First-principles data

r2SCAN meta-GGA gives tetragonal Cu8Mo (I4/mmm) (remark: doubtful: it includes the strain energy of another functional's geometry) a formation enthalpy of 0.18 eV atom⁻¹.
TM gives hexagonal Fe6PtPd (P-6m2) (remark: doubtful: it includes the strain energy of another functional's geometry) a formation enthalpy of 0.07 eV atom⁻¹.